DFT results

According to PBEsol on rescaled r2SCAN geometries, C migration by the interstitial mechanism in Pd2Si (P-62m) (remark: not checked against measurements; one hop wasn't confirmed by a DFT saddle, so a barrier may be higher) has a classical migration barrier in the [001] direction (no zero-point correction) of 1.32 eV and an Em along [001] (incl. r2SCAN ZPE) of 1.31 eV.
At the PBEsol on rescaled r2SCAN geometries level, interstitial boron diffusion in molybdenum phosphide (P-6m2) (remark: not checked against measurements) shows a classical migration barrier in the [001] direction (no zero-point correction) of 0.85 eV and an Em along [001] (incl. r2SCAN ZPE) of 0.82 eV.
At the RPBE on rescaled r2SCAN geometries level, interstitial iodine diffusion in dititanium nitride (P42/mnm) (remark: not checked against measurements; the lowest interstitial has a host atom off its site, which may take a high barrier to reach; in the undisturbed crystal it would dissolve less, bind to vacancies more strongly and perhaps move faster; the small cell strains the interstitial, raising its energy; the small cell strains the saddle, raising its energy; reaching this path from the most stable site may cost more) shows a classical migration barrier in the [001] direction (no zero-point correction) of 0.45 eV and an Em along [001] (incl. r2SCAN ZPE) of 0.44 eV.
At the r2SCAN level, interstitial boron diffusion in pentatitanium trisilicide (P63/mcm) (remark: not checked against measurements) shows a classical migration barrier in the [001] direction (no zero-point correction) of 2.85 eV and a migration energy Em along [001] including zero-point energy of 2.83 eV.
According to r2SCAN, interstitial fluorine diffusion in osmium (P63/mmc) (remark: not checked against measurements; reaching this path from the most stable site may cost more) has a classical migration barrier in the [001] direction (no zero-point correction) of 1.14 eV and a migration energy Em along [001] including zero-point energy of 1.08 eV.